Formula  System  Theory  Remark  ΔE_diss(0 K) [eV]
gas-phase dissociation PH(NHMe)2 → PH(NHMe) + NHMe  -  B2GP-PLYP-D3(BJ)//ωB97X-D3(BJ)  not checked against measurements  3.07
vapor-phase GeF4(PH3) splitting into neutral GeF4 and PH3 fragments  -  PBE0-D3(BJ)//ωB97X-D3(BJ)  not checked against measurements  0.15
the gas-phase dissociation LaMe2(OH) → LaMe2 + OH  -  PBE0-D3(BJ)//ωB97X-D3(BJ)  not checked against measurements  5.12
gas-phase dissociation TiCp2Cl2 → TiCpCl2 + Cp  -  B2GP-PLYP-D3(BJ)//ωB97X-D3(BJ)  not checked against measurements  2.86
the gas-phase dissociation HfCp(OH)2 → Hf(OH)2 + Cp  -  r²SCAN-D4//ωB97X-D3(BJ)  not checked against measurements  4.57
the gas-phase dissociation FeI3 → FeI2 + I  -  PBE0-D3(BJ)//ωB97X-D3(BJ)  not checked against measurements  1.36
gas-phase dissociation AlMe2(CF3) → AlMe(CF3) + CH3  -  r²SCAN-D4//ωB97X-D3(BJ)  not checked against measurements  3.29
gas-phase dissociation HiPr-amd → iPr-amd + H  parent molecule: N,N'-diisopropylacetamidine  ωB97M-V//ωB97X-D3(BJ)  not checked against measurements  4.07